DFT results

| Compound | Space group | Functional | Modulus of rigidity (G) [GPa] | Young's modulus [GPa] |
|---|---|---|---|---|
| Pd5AlTe2 | I4/mmm | DFT (r2SCAN) | 18 | 47 |